{"formula": "SrYAgSe₃(001)", "sg": "P2₁/m, monoclinic", "case": "8.9 Å film", "xc": "PBEsol", "IP [eV]": 5.1}
{"formula": "Li₂Nb₂Se₃S(11-20)", "sg": "P3m1, trigonal", "case": "8.6 Å film", "xc": "r²SCAN", "γ_surf [J m⁻²]": 1.3}
{"formula": "MoVSe4", "sg": "Pm", "xc": "r2SCAN+D3(BJ)", "heat of formation [eV per atom]": -0.7}
{"formula": "Zn₂SnSiAs₄", "sg": "P1, triclinic", "xc": "PET-OMat-S (machine-learned potential)", "Debye characteristic temperature from elastic data [K]": 287.9}
{"formula": "Ca₃Ir₂B(100)", "sg": "C2/c, monoclinic", "case": "9.0 Å film", "xc": "MVS", "electronic density of states near the Fermi level (within about 0.2 eV) [states/eV per atom]": 0.523}
{"formula": "Mg₃Zn₃S₄Se₂", "sg": "Cm, monoclinic", "xc": "r²SCAN", "heat of formation [eV per atom]": -1.3}
{"formula": "ordered Sb₂Se₀.₅Te₂.₅", "sg": "Cm, monoclinic", "case": "neutral selenium antisite on the tellurium site (Se_Te) (site 3 of 5), 30-atom cell, from the pure elements", "xc": "LDA+SOC", "remark": "doubtful: it includes the strain energy of another functional's geometry", "formation energy [eV]": -0.2}
{"formula": "Ti₂Ru₄Ni₂AlSi₃", "sg": "I4mm, tetragonal", "xc": "r²SCAN", "electronic density of states near the Fermi level (within about 0.4 eV) [states/eV per atom]": 0.471}